Calculated properties

C<sub>17</sub>H<sub>13</sub>N<sub>3</sub>O (P-1) by HSE06 -> calculated least direct gap 3.19 eV, calculated band gap with spin-orbit coupling 3.15 eV
TiReSi (P-62m) by r2SCAN -> mean Bader basin volume (Ti) 9.3 Å³, mean Bader basin volume (Re) 19.4 Å³, mean Bader basin volume (Si) 14.0 Å³
LiTlHgF<sub>4</sub> (P2<sub>1</sub>/m) by HSE06 -> calculated band gap 3.46 eV
MgIn<sub>4</sub> (C2) by r2SCAN -> states at the Fermi level per eV per atom of its element (In 5s) 0.13, states at the Fermi level per eV per atom of its element (In 5p) 0.37